{"formula": "CuSbTe₂", "sg": "Cmmm", "xc": "vdW-DF3-opt1", "remark": "doubtful", "mean Fermi velocity [10⁵ m/s]": 7.324}